DFT results

compound; system; theory; remark; QCC C_Q for In-115 [MHz]
amorphous InGaZnO4 of low density (5.53 g/cm³); In atom (bonded to 6 O at 2.09 to 2.41 Å), defect-free, quenched sample 2; HSE06 on r²SCAN geometries; "such values missed their lab check, which had only other elements; a learned potential made the glass"; 54